When O on P's site next to P on In's site in zinc-blende InP (space group F-43m) (charge +3, atom: In with 3 P at 2.50 to 2.51 Å, 2.9 Å from the defect) is calculated with r2SCAN meta-GGA, the Bader charge of In (ground state) is 0.82 e and the change in the Bader charge of In (from the perfect crystal) is 0.00 e.